Computed values

compound & symmetry & system & method & remark & result \\
\hline
beta-Si3N4 & P63/m & interstitial O next to interstitial O, net spin 0 μB at charge -2 and 1 μB at charge -3, in a metastable form at charge -2 & DFT (r2SCAN) & a lower electronic state was found; one charge is never the lowest (negative U); the pair isn't bound at some charges; such values missed their lab check & relaxation energy (charge -2, from the geometry of charge -3) 1.75 eV; Huang Rhys factor (charge -2, from the geometry of charge -3) 29; effective phonon energy (charge -2, along the -2/-3 configuration coordinate) 56 meV; effective phonon energy (charge -3, along the -2/-3 configuration coordinate) 39 meV \\
sinoite (disilicon dinitride oxide) & - & F on the O site (FO), spin magnetic moments of 0 and 1 μB in charge states +1 and 0, respectively & DFT (r2SCAN) & one charge is never the lowest (negative U); from an extrapolated curve; such values missed their lab check & relaxation energy (charge 0, from the geometry of charge +1) 3.13 eV \\